Calculated properties

r2SCAN run on a-InGaZnO4 (cooling rate 3 K/ps), O atom (bonded to 2 In and 2 Zn; 3.64 Å from the defect) at interstitial H (charge -1; as H on metal; nearest metals In at 1.9 Å, In at 2.0 Å, Ga at 2.7 Å, Ga at 2.8 Å and Zn at 3.0 Å) (remark: not checked against measurements; a learned potential made the glass; usually not the lowest form at this charge; without the cell's charged background, about 0.2 eV higher per unit of positive charge; with the core hole its sign may differ) finished: initial-state ΔBE(O 1s) vs. the O mean in the defect-free film = -0.24 eV, O 1s BE shift (initial state only, same atom, defective minus pristine) = -0.18 eV